Simulation summary

Nb2RhCoAl4 (R-3m), at 12 GPa; PBE (remark: doubtful); near-Fermi-level density of states (DOS, window half-width ≈ 0.2 eV) 0.448 states/eV per atom; spin polarisation in the vicinity of the Fermi level 23.95 %
WAsI (P-6m2), on the lattice of WPI; PBE; near-Fermi-level density of states (DOS, window half-width ≈ 0.2 eV) 0.710 states/eV per atom
rock-salt HfN (Fm-3m); PBEsol; near-Fermi-level density of states (DOS, window half-width ≈ 0.2 eV) 0.303 states/eV per atom; average v_F 10.95 10⁵ m/s
TaNbCo6 (P4/mmm), +0.8% biaxial strain in the (001) plane; PBE; near-Fermi-level density of states (DOS, window half-width ≈ 0.2 eV) 0.976 states/eV per atom